Computed values

[DFT (r2SCAN)] 4H-SiC (P6_3mc, No. 186), Ge(Si)–F(C) complex, 4H polytype, -1 charge state, C site with 4 Si neighbors at 1.88–1.90 Å and Si site with 4 C neighbors at 1.88–1.89 Å: q_Bader(Si) for one atom 2.2 Å from the defect center = 2.24 e, q_Bader(Si) for one atom 2.3 Å from the defect center = 2.88 e, q_Bader(C) for one atom 2.5 Å from the defect center = -2.43 e, q_Bader(C) for one atom 2.7 Å from the defect center = -2.50 e, q_Bader(C) for one atom 2.9 Å from the defect center = -2.49 e, q_Bader(Si) for one atom 2.9 Å from the defect center = 1.95 e